Compound; System; Theory; H-H bond distance at the defect site [Å]
α-OSn; H–H defect pair (H(i)–H(i)), C_4v-symmetric defect with net charge 0; PBEsol at r²SCAN's lattice; 0.780